Simulation summary

orthorhombic WSc$_6$N$_8$ [No. 42]
functional: r2SCAN
formation energy: -1.79 eV atom⁻¹